## strontium magnesium pyrophosphate (SrMgP2O7) (space group P21/c, no. 14), at 300 K
DFT-r2SCAN results
median mean free path of heat carriers: 17 nm
median velocity of the phonons responsible for heat conduction: 3.0 km/s
median heat-carrier lifetime: 6.0 ps

## Be2Ge2AsP3 (space group C2)
DFT-r2SCAN results
specific heat at constant volume at 298 K: 0.484 kJ/(kg K)